DFT results

formula, method, remark, result
Ru(cyclo[C(CHCH3)CHCHCHCH]) adsorbed on Ru(10-11), rev-vdW-DF2, -, q_ads (Bader) -0.44 e; work function change upon adsorption at one adsorbate per 0.93 nm² -1.12 eV; highest adsorbate normal-mode frequency (harmonic approximation) 3087 1/cm
PF adsorbate on Mo(110), rev-vdW-DF2, "some starts fell apart, so it may be short-lived", q_ads (Bader) -0.72 e; work function change upon adsorption at one adsorbate per 1.12 nm² 0.27 eV; highest adsorbate normal-mode frequency (harmonic approximation) 760 1/cm